HfFe2Pd9 in P-3m1 by vdW-DF-cx (remark: not the ground state; doubtful: it includes the strain energy of another functional's geometry) -> energy relative to the composition-weighted average of FePd3 and HfPd3 in their Pm-3m forms 10.50 meV/atom